DFT results

Q: What does HSE06 hybrid DFT give for cubic K3NbS4 [#217]?
A: The computed minimum direct band gap is 3.145 eV.

Task: estimate the DFT (PBEsol) result for orthorhombic hafnium diselenide [#61] (remark: without LO-TO splitting).
Answer: highest optical phonon frequency at Γ 240 1/cm

Task: estimate the DFT (PBEsol) result for HfGaAl [Imma].
Answer: electron-phonon resistivity at 300 K 30.3 micro-ohm cm

Task: estimate the r2SCAN meta-GGA result for tetragonal C5Zr4 [#87].
Answer: volumetric mass density 5.424 g/cm³, ⟨d_NN⟩ 2.243 Å, unit-cell edge length a 7.530 Å, cell length c 4.589 Å and average nearest-neighbor distance at the 6-coordinate Zr site 2.326 Å

Task: estimate the HSE06 hybrid DFT result for rhombohedral ordered GaP0.5Sb0.5 [#160].
Answer: cell volume per atom 24.5 Å^3/atom

Q: What does DFT (PBEsol) give for orthorhombic AuIrMnPt [#47] (same cell size and shape as TiIrPtAu)?
A: The DOS near E_F (about ±0.2 eV) is 1.010 states/eV per atom, the mean magnitude of the group velocity on the Fermi surface is 3.200 10⁵ m/s, the spin polarisation near the Fermi level is 35.05 % and the max. atomic spin moment m_s is 3.658 Bohr magnetons.

Q: What does DFT-LDA give for rhombohedral S2SnZn [#166]?
A: The E_f is -0.52 eV per atom.

Q: What does DFT (PBEsol) give for tetragonal Nb2Tl [#139]?
A: The minimum optical phonon frequency ω_min at the Γ point (imaginary modes negative) is 128.9 1/cm.